Computed values

Calculations on GaCu2BO4 (I-4) with HSE06 yield a calculated electronic band gap of 1.6 eV.